Calculated properties

Tl2ThTe3 (P63/mcm) by r²SCAN+rVV10 → formation energy -0.92 eV/atom
Ag3TaTe3Se (Cmc21) by r2SCAN → formation energy -0.33 eV/atom